compound	system	functional	remark	result
gas-phase reaction MoO2Br2 + Si(OH)(OSiH3)3 → MoO(OSi(OSiH3)3)(OH)Br2	second reactant: a molecular model of a lone silanol; surface modeled: silica	transition-state theory with Eckart tunneling on PBE0-D3(BJ)//ωB97X-D3(BJ)	not checked against measurements	base-10 logarithm of the limiting high-pressure rate constant k_∞ in cm³ molecule⁻¹ s⁻¹ at 100 °C -24.8; base-10 logarithm of the limiting high-pressure rate constant k_∞ in cm³ molecule⁻¹ s⁻¹ at 200 °C -23.4; base-10 logarithm of the limiting high-pressure rate constant k_∞ in cm³ molecule⁻¹ s⁻¹ at 300 °C -22.5; base-10 logarithm of the limiting high-pressure rate constant k_∞ in cm³ molecule⁻¹ s⁻¹ at 400 °C -21.7
the gas-phase abstraction Ru(dmpd)2 + OH → Ru(CH3C(CH2)CHC(CH2)CH2)(dmpd) + H2O	dmpd: 2,4-dimethylpentadienyl	transition-state theory with Eckart tunneling on PBE0-D3(BJ)//ωB97X-D3(BJ)	not checked against measurements; overstated, as the saddle lies below the reactants	base-10 logarithm of the limiting high-pressure rate constant k_∞ in cm³ molecule⁻¹ s⁻¹ at 100 °C -9.6; base-10 logarithm of the limiting high-pressure rate constant k_∞ in cm³ molecule⁻¹ s⁻¹ at 200 °C -10.2; base-10 logarithm of the limiting high-pressure rate constant k_∞ in cm³ molecule⁻¹ s⁻¹ at 300 °C -10.6; base-10 logarithm of the limiting high-pressure rate constant k_∞ in cm³ molecule⁻¹ s⁻¹ at 400 °C -10.8
formation of Rh(C₂H₅)ClI(PF₃) from RhCl(PF₃) and CH₃CH₂I by gas-phase oxidative addition	-	transition-state theory with Eckart tunneling on ωB97M-V//ωB97X-D3(BJ)	this method missed its lab check on rates; needs a change of spin, so may be far slower; overstated, as the saddle lies below the reactants; may be far slower at low pressure; backside and radical paths weren't searched	log10 k_HPL (singlet pathway, T = 100 °C, k in cm³/molecule/s) -11.6; log10 k_HPL (singlet pathway, T = 200 °C, k in cm³/molecule/s) -12.5; log10 k_HPL (singlet pathway, T = 300 °C, k in cm³/molecule/s) -13.1; log10 k_HPL (singlet pathway, T = 400 °C, k in cm³/molecule/s) -13.4
bimolecular gas-phase exchange MoCl₅ + SiH₂Cl₂ → MoHCl₄ + SiHCl₃	-	transition-state theory with Eckart tunneling on ωB97M-V//ωB97X-D3(BJ) (ωB97X-V for some structures)	not checked against measurements	base-10 logarithm of the limiting high-pressure rate constant k_∞ in cm³ molecule⁻¹ s⁻¹ at 100 °C -22.1; base-10 logarithm of the limiting high-pressure rate constant k_∞ in cm³ molecule⁻¹ s⁻¹ at 200 °C -20.7; base-10 logarithm of the limiting high-pressure rate constant k_∞ in cm³ molecule⁻¹ s⁻¹ at 300 °C -19.8; base-10 logarithm of the limiting high-pressure rate constant k_∞ in cm³ molecule⁻¹ s⁻¹ at 400 °C -19.1
the gas-phase ligand exchange Pt(CH2CHCH2)2 + AlCl3 → Pt(CH2CHCH2)Cl + Al(CH2CHCH2)Cl2	-	transition-state theory with Eckart tunneling on PW6B95-D3(BJ)//ωB97X-D3(BJ)	not checked against measurements; in ωB97M-V at 300 °C it's limited by the products' separation, so only an upper bound; overstated, as the saddle lies below the reactants	base-10 logarithm of the limiting high-pressure rate constant k_∞ in cm³ molecule⁻¹ s⁻¹ at 100 °C -22.7; base-10 logarithm of the limiting high-pressure rate constant k_∞ in cm³ molecule⁻¹ s⁻¹ at 200 °C -19.5; base-10 logarithm of the limiting high-pressure rate constant k_∞ in cm³ molecule⁻¹ s⁻¹ at 300 °C -17.4; base-10 logarithm of the limiting high-pressure rate constant k_∞ in cm³ molecule⁻¹ s⁻¹ at 400 °C -15.9
the gas-phase reaction Hf(MeCp)2(CH3)2 + SiH3OH → Hf(OSiH3)(MeCp)(CH3)2 + MeCpH	second reactant: a molecular model of a lone silanol, in its smallest model; surface modeled: silica; MeCpH: 1-methylcyclopentadiene	transition-state theory with Eckart tunneling on ωB97M-V//ωB97X-D3(BJ)	not checked against measurements; part of the path wasn't followed, so the barrier may be higher	base-10 logarithm of the limiting high-pressure rate constant k_∞ in cm³ molecule⁻¹ s⁻¹ at 100 °C -23.9; base-10 logarithm of the limiting high-pressure rate constant k_∞ in cm³ molecule⁻¹ s⁻¹ at 200 °C -22.1; base-10 logarithm of the limiting high-pressure rate constant k_∞ in cm³ molecule⁻¹ s⁻¹ at 300 °C -20.9; base-10 logarithm of the limiting high-pressure rate constant k_∞ in cm³ molecule⁻¹ s⁻¹ at 400 °C -20.0
the gas-phase silylation AlCl3 + SiH2Cl2 → Al(SiHCl2)Cl2 + HCl	-	transition-state theory with Eckart tunneling on CCSD(T)//ωB97X-D3(BJ)	not checked against measurements	base-10 logarithm of the limiting high-pressure rate constant k_∞ in cm³ molecule⁻¹ s⁻¹ at 100 °C -39.0; base-10 logarithm of the limiting high-pressure rate constant k_∞ in cm³ molecule⁻¹ s⁻¹ at 200 °C -33.8; base-10 logarithm of the limiting high-pressure rate constant k_∞ in cm³ molecule⁻¹ s⁻¹ at 300 °C -30.4; base-10 logarithm of the limiting high-pressure rate constant k_∞ in cm³ molecule⁻¹ s⁻¹ at 400 °C -28.0
gas-phase reaction HfI4 + HOSiH2OSiH2OH → Hf(OSiH2OSiH2OH)I3 + HI	path: proton relay through the neighboring OH; second reactant: a molecular model of a pair of neighbouring silanols; surface modeled: silica	transition-state theory with Eckart tunneling on r²SCAN-D4//ωB97X-D3(BJ)	not checked against measurements; the direct proton transfer may be lower; overstated, as the saddle lies below the reactants	base-10 logarithm of the limiting high-pressure rate constant k_∞ in cm³ molecule⁻¹ s⁻¹ at 100 °C -13.6; base-10 logarithm of the limiting high-pressure rate constant k_∞ in cm³ molecule⁻¹ s⁻¹ at 200 °C -14.1; base-10 logarithm of the limiting high-pressure rate constant k_∞ in cm³ molecule⁻¹ s⁻¹ at 300 °C -14.5; base-10 logarithm of the limiting high-pressure rate constant k_∞ in cm³ molecule⁻¹ s⁻¹ at 400 °C -14.7